DFT results

When LiCrGeO₄ [Imma, no. 74] is calculated with r2SCAN+U, the me* along a is 0.52 mₑ, the me* along c is 0.63 mₑ and the effective electron mass in the b direction is 0.70 mₑ.
When Cu₁₀Zn₄FeGe₅S₂₀ [C2, no. 5] is calculated with r2SCAN, the me* along a is 5.3 mₑ and the effective electron mass in the b direction is 17 mₑ.